We ran hybrid DFT (HSE06) on YPdF6 in P-1 (wavelength: 193) and found that its n(193 nm, HSE06) is 1.78 and its birefringence Δn (λ = 193 nm, HSE06 bands) is 0.920.
When Sr₈Sb₄OF₂ in I4/mmm, no. 139 (wavelength: 193) is calculated with hybrid DFT (HSE06), the n(193 nm, HSE06) is 1.29 and the birefringence Δn (λ = 193 nm, HSE06 bands) is 0.123.
We ran hybrid DFT (HSE06) on Cd3ZnSe4 in I-42m (wavelength: 193) and found that its n(193 nm, HSE06) is 2.59 and its birefringence Δn (λ = 193 nm, HSE06 bands) is 0.009.